First-principles data

When a single Re adatom on W(100) is calculated with transition-state theory on RPBE with r2SCAN+rVV10's prefactor (remark: the same calculation in r2SCAN+rVV10 missed its lab check on barriers), the surface-diffusion hop rate per path, lowest-barrier direction, 25 °C is 6.4e-25 s⁻¹, the surface-diffusion hop rate per path, lowest-barrier direction, 100 °C is 1.5e-17 s⁻¹, the surface-diffusion hop rate per path, lowest-barrier direction, 250 °C is 3.8e-09 s⁻¹ and the surface-diffusion hop rate per path, lowest-barrier direction, 400 °C is 0.00017 s⁻¹.

When a single Cr adatom on Si(111), with one Cl on each top Si atom is calculated with transition-state theory on rev-vdW-DF2 with r2SCAN+rVV10's prefactor (remark: the same calculation in r2SCAN+rVV10 missed its lab check on barriers; the adatom is metastable, as it's lower once it enters or rearranges the surface), the surface-diffusion hop rate per path, lowest-barrier direction, 25 °C is 5.8e+10 s⁻¹ and the surface-diffusion hop rate per path, lowest-barrier direction, 100 °C is 1.4e+11 s⁻¹.

We ran transition-state theory on RPBE with r2SCAN+rVV10's prefactor on an isolated Au adatom on strained Cu(111) (in-plane ε_xx = ε_yy = −3%) (remark: not checked against measurements; only a scale, as the barrier is under 3 kT) and found that its surface-diffusion hop rate per path, lowest-barrier direction, 25 °C is 2.1e+11 s⁻¹, its surface-diffusion hop rate per path, lowest-barrier direction, 100 °C is 2.9e+11 s⁻¹, its surface-diffusion hop rate per path, lowest-barrier direction, 250 °C is 4.2e+11 s⁻¹ and its surface-diffusion hop rate per path, lowest-barrier direction, 400 °C is 5.2e+11 s⁻¹.

We ran transition-state theory on r2SCAN+rVV10 with PBEsol's prefactor on a single Au adatom on V(110) (remark: this method missed its lab check on barriers; the slab's magnetism may be an artefact) and found that its surface-diffusion hop rate per path, lowest-barrier direction, 25 °C is 4.8e+06 s⁻¹, its surface-diffusion hop rate per path, lowest-barrier direction, 100 °C is 5.7e+07 s⁻¹, its surface-diffusion hop rate per path, lowest-barrier direction, 250 °C is 9.4e+08 s⁻¹ and its surface-diffusion hop rate per path, lowest-barrier direction, 400 °C is 4.5e+09 s⁻¹.

When a Pt adatom on bare TiC(100) is calculated with transition-state theory on rev-vdW-DF2 with r2SCAN+rVV10's prefactor (remark: the same calculation in r2SCAN+rVV10 missed its lab check on barriers), the surface-diffusion hop rate per path, lowest-barrier direction, 25 °C is 84000 s⁻¹, the surface-diffusion hop rate per path, lowest-barrier direction, 100 °C is 1.9e+06 s⁻¹, the surface-diffusion hop rate per path, lowest-barrier direction, 250 °C is 6.5e+07 s⁻¹ and the surface-diffusion hop rate per path, lowest-barrier direction, 400 °C is 4.6e+08 s⁻¹.

When a Sb adatom on bare GaAs(110) is calculated with transition-state theory on rev-vdW-DF2 with r2SCAN+rVV10's prefactor (remark: the same calculation in r2SCAN+rVV10 missed its lab check on barriers), the surface-diffusion hop rate per path, lowest-barrier direction, 25 °C is 4.5e+06 s⁻¹, the surface-diffusion hop rate per path, lowest-barrier direction, 100 °C is 6.2e+07 s⁻¹, the surface-diffusion hop rate per path, lowest-barrier direction, 250 °C is 1.2e+09 s⁻¹ and the surface-diffusion hop rate per path, lowest-barrier direction, 400 °C is 6.3e+09 s⁻¹.

We ran transition-state theory on rev-vdW-DF2 on an individual Cl adatom on the bare Ta-terminated (0001) face of θ-phase TaN (remark: the same calculation in r2SCAN+rVV10 missed its lab check on barriers) and found that its surface-diffusion hop rate per path, lowest-barrier direction, 25 °C is 360000 s⁻¹, its surface-diffusion hop rate per path, lowest-barrier direction, 100 °C is 9.5e+06 s⁻¹, its surface-diffusion hop rate per path, lowest-barrier direction, 250 °C is 4e+08 s⁻¹ and its surface-diffusion hop rate per path, lowest-barrier direction, 400 °C is 3.2e+09 s⁻¹.

When a single Ga adatom on monolayer 1T-PtS2 is calculated with transition-state theory on r2SCAN+rVV10 (remark: this method missed its lab check on barriers; may depend on the cell and k-mesh; only a scale, as the barrier is under 3 kT), the surface-diffusion hop rate per path, lowest-barrier direction, 250 °C is 1.2e+11 s⁻¹ and the surface-diffusion hop rate per path, lowest-barrier direction, 400 °C is 2.2e+11 s⁻¹.

We ran transition-state theory on r2SCAN+rVV10 with rev-vdW-DF2's prefactor on Y adatom on bare TiN(111), Ti-terminated (remark: this method missed its lab check on barriers; the program warned about an electronic state; the slab's magnetism may be an artefact; only a scale, as the barrier is under 3 kT) and found that its surface-diffusion hop rate per path, lowest-barrier direction, 25 °C is 5.1e+10 s⁻¹, its surface-diffusion hop rate per path, lowest-barrier direction, 100 °C is 9.2e+10 s⁻¹, its surface-diffusion hop rate per path, lowest-barrier direction, 250 °C is 1.8e+11 s⁻¹ and its surface-diffusion hop rate per path, lowest-barrier direction, 400 °C is 2.6e+11 s⁻¹.

We ran transition-state theory on PBEsol on a single Cl adatom on Zr(0001) (remark: the same calculation in r2SCAN+rVV10 missed its lab check on barriers; only a scale, as the barrier is under 3 kT) and found that its surface-diffusion hop rate per path, lowest-barrier direction, 400 °C is 2.7e+11 s⁻¹.

We ran transition-state theory on PBEsol on a single S adatom on Pd(100) (remark: the same calculation in r2SCAN+rVV10 missed its lab check on barriers) and found that its surface-diffusion hop rate per path, lowest-barrier direction, 25 °C is 2e-11 s⁻¹, its surface-diffusion hop rate per path, lowest-barrier direction, 100 °C is 1e-06 s⁻¹, its surface-diffusion hop rate per path, lowest-barrier direction, 250 °C is 0.24 s⁻¹ and its surface-diffusion hop rate per path, lowest-barrier direction, 400 °C is 230 s⁻¹.

We ran transition-state theory on r2SCAN+rVV10 on a single Ta adatom on Al(111) under 3% of biaxial tension (remark: not checked against measurements; the prefactor is assumed, and may be tenfold off) and found that its surface-diffusion hop rate per path, lowest-barrier direction, 25 °C is 1.4e+06 s⁻¹, its surface-diffusion hop rate per path, lowest-barrier direction, 100 °C is 3.8e+07 s⁻¹, its surface-diffusion hop rate per path, lowest-barrier direction, 250 °C is 1.8e+09 s⁻¹ and its surface-diffusion hop rate per path, lowest-barrier direction, 400 °C is 1.6e+10 s⁻¹.

When an isolated Bi adatom on Ag(100) is calculated with transition-state theory on RPBE with r2SCAN+rVV10's prefactor (remark: the same calculation in r2SCAN+rVV10 missed its lab check on barriers), the surface-diffusion hop rate per path, lowest-barrier direction, 25 °C is 79 s⁻¹, the surface-diffusion hop rate per path, lowest-barrier direction, 100 °C is 9300 s⁻¹, the surface-diffusion hop rate per path, lowest-barrier direction, 250 °C is 2.1e+06 s⁻¹ and the surface-diffusion hop rate per path, lowest-barrier direction, 400 °C is 4.4e+07 s⁻¹.

When a single Sn adatom on Fe(100) is calculated with transition-state theory on RPBE (remark: the same calculation in r2SCAN+rVV10 missed its lab check on barriers), the surface-diffusion hop rate per path, lowest-barrier direction, 25 °C is 15 s⁻¹, the surface-diffusion hop rate per path, lowest-barrier direction, 100 °C is 2700 s⁻¹, the surface-diffusion hop rate per path, lowest-barrier direction, 250 °C is 1e+06 s⁻¹ and the surface-diffusion hop rate per path, lowest-barrier direction, 400 °C is 2.7e+07 s⁻¹.

We ran transition-state theory on rev-vdW-DF2 with r2SCAN+rVV10's prefactor on Ir adatom (single, isolated) on monolayer h-BN (remark: the same calculation in r2SCAN+rVV10 missed its lab check on barriers; functionals disagree on its spin) and found that its surface-diffusion hop rate per path, lowest-barrier direction, 25 °C is 320000 s⁻¹, its surface-diffusion hop rate per path, lowest-barrier direction, 100 °C is 7.9e+06 s⁻¹, its surface-diffusion hop rate per path, lowest-barrier direction, 250 °C is 3.1e+08 s⁻¹ and its surface-diffusion hop rate per path, lowest-barrier direction, 400 °C is 2.4e+09 s⁻¹.

We ran transition-state theory on RPBE with r2SCAN+rVV10's prefactor on an isolated Ni adatom on strained Ta(110) (in-plane ε_xx = ε_yy = −3%) (remark: not checked against measurements) and found that its surface-diffusion hop rate per path, lowest-barrier direction, 25 °C is 61000 s⁻¹, its surface-diffusion hop rate per path, lowest-barrier direction, 100 °C is 1.9e+06 s⁻¹, its surface-diffusion hop rate per path, lowest-barrier direction, 250 °C is 1e+08 s⁻¹ and its surface-diffusion hop rate per path, lowest-barrier direction, 400 °C is 9e+08 s⁻¹.

We ran transition-state theory on HSE06//r2SCAN+rVV10 with r2SCAN+rVV10's prefactor on an isolated Mn adatom on a 1T-HfSe2 monolayer (remark: the same calculation in r2SCAN+rVV10 missed its lab check on barriers; the program warned about an electronic state; may depend on the cell and k-mesh) and found that its surface-diffusion hop rate per path, lowest-barrier direction, 25 °C is 34000 s⁻¹, its surface-diffusion hop rate per path, lowest-barrier direction, 100 °C is 1.4e+06 s⁻¹, its surface-diffusion hop rate per path, lowest-barrier direction, 250 °C is 9.8e+07 s⁻¹ and its surface-diffusion hop rate per path, lowest-barrier direction, 400 °C is 1e+09 s⁻¹.

We ran transition-state theory on RPBE on an isolated V adatom on Ni(100) (remark: the same calculation in r2SCAN+rVV10 missed its lab check on barriers; functionals disagree on its spin) and found that its surface-diffusion hop rate per path, lowest-barrier direction, 25 °C is 23 s⁻¹, its surface-diffusion hop rate per path, lowest-barrier direction, 100 °C is 4000 s⁻¹, its surface-diffusion hop rate per path, lowest-barrier direction, 250 °C is 1.5e+06 s⁻¹ and its surface-diffusion hop rate per path, lowest-barrier direction, 400 °C is 3.9e+07 s⁻¹.

We ran transition-state theory on rev-vdW-DF2 with r2SCAN+rVV10's prefactor on an isolated In adatom on a 1T-PtSe2 monolayer (remark: the same calculation in r2SCAN+rVV10 missed its lab check on barriers; only a scale, as the barrier is under 3 kT) and found that its surface-diffusion hop rate per path, lowest-barrier direction, 250 °C is 8.7e+10 s⁻¹ and its surface-diffusion hop rate per path, lowest-barrier direction, 400 °C is 1.7e+11 s⁻¹.

We ran transition-state theory on r2SCAN+rVV10 on a single Al adatom on bare TaC(100) (remark: this method missed its lab check on barriers) and found that its surface-diffusion hop rate per path, lowest-barrier direction, 25 °C is 73000 s⁻¹, its surface-diffusion hop rate per path, lowest-barrier direction, 100 °C is 2.4e+06 s⁻¹, its surface-diffusion hop rate per path, lowest-barrier direction, 250 °C is 1.3e+08 s⁻¹ and its surface-diffusion hop rate per path, lowest-barrier direction, 400 °C is 1.2e+09 s⁻¹.

When a single Mn adatom on single-layer MoS2 with its in-plane lattice constant expanded by 1.5% in both directions is calculated with transition-state theory on rev-vdW-DF2 with r2SCAN+rVV10's prefactor (remark: the same calculation in r2SCAN+rVV10 missed its lab check on barriers; assumes that the spin changes freely along the path; functionals disagree on its spin), the surface-diffusion hop rate per path, lowest-barrier direction, 25 °C is 3000 s⁻¹, the surface-diffusion hop rate per path, lowest-barrier direction, 100 °C is 190000 s⁻¹, the surface-diffusion hop rate per path, lowest-barrier direction, 250 °C is 2.2e+07 s⁻¹ and the surface-diffusion hop rate per path, lowest-barrier direction, 400 °C is 3.1e+08 s⁻¹.

When an isolated Ni adatom on Zn(0001) is calculated with transition-state theory on RPBE (remark: the same calculation in r2SCAN+rVV10 missed its lab check on barriers; the adatom is partly embedded, or the surface buckles under it; the prefactor is assumed, and may be tenfold off; only a scale, as the barrier is under 3 kT), the surface-diffusion hop rate per path, lowest-barrier direction, 250 °C is 1e+12 s⁻¹ and the surface-diffusion hop rate per path, lowest-barrier direction, 400 °C is 2.2e+12 s⁻¹.

We ran transition-state theory on r2SCAN+rVV10 on a single Co adatom on two layers of pseudomorphic Re on Ru(0001) (remark: not checked against measurements; the added element's arrangement is assumed) and found that its surface-diffusion hop rate per path, lowest-barrier direction, 25 °C is 5.2e+09 s⁻¹, its surface-diffusion hop rate per path, lowest-barrier direction, 100 °C is 1.8e+10 s⁻¹ and its surface-diffusion hop rate per path, lowest-barrier direction, 250 °C is 7.6e+10 s⁻¹.

We ran transition-state theory on PBEsol with r2SCAN+rVV10's prefactor on an isolated Al adatom on strained Mo(110) (in-plane ε_xx = ε_yy = −3%) (remark: not checked against measurements) and found that its surface-diffusion hop rate per path, lowest-barrier direction, 25 °C is 87000 s⁻¹, its surface-diffusion hop rate per path, lowest-barrier direction, 100 °C is 3.1e+06 s⁻¹, its surface-diffusion hop rate per path, lowest-barrier direction, 250 °C is 1.8e+08 s⁻¹ and its surface-diffusion hop rate per path, lowest-barrier direction, 400 °C is 1.7e+09 s⁻¹.